Simulation summary

* Ni5RhGa2 (Pbam): r2SCAN meta-GGA N(E_F) 0.59 per eV per atom
* orthorhombic ZrTiAl (Cmcm): r2SCAN meta-GGA N(E_F) 0.68 per eV per atom
* rhombohedral BaMg2Au2Ga2 (R-3m): r2SCAN meta-GGA N(E_F) 0.58 per eV per atom
* hexagonal CaAuP (P6_3/mmc): r2SCAN meta-GGA N(E_F) 0.053 per eV per atom